DFT results

[r²SCAN] tetragonal CaLaRu2Sn2 in P4mm, #99, Ga_Sn (site 2 of 2), site fraction 1/8: lattice constant a = 4.582 Å, lattice constant c = 6.945 Å, mean distance from the doped site to its 4 nearest neighbours = 2.529 Å, change in volume per atom = -1.016 %
[r²SCAN] monoclinic Ga2PtRh3 in P2/m, #10: lattice constant a = 4.540 Å, lattice constant b = 2.847 Å, lattice constant c = 6.552 Å
[r²SCAN] hexagonal AsLaPd in P63/mmc, #194: lattice constant a = 4.406 Å, lattice constant c = 8.005 Å, density = 7.902 g/cm³, mean distance to the nearest neighbour = 2.775 Å, shortest distance between two atoms = 2.544 Å
[r²SCAN] NbRh in Pmma, Hf substituting for Nb (site 2 of 2), 1 in 12: lattice constant a = 13.71 Å, lattice constant b = 2.861 Å, lattice constant c = 4.828 Å, mean distance from the doped site to its 12 nearest neighbours = 2.840 Å, change in volume per atom = 0.841 %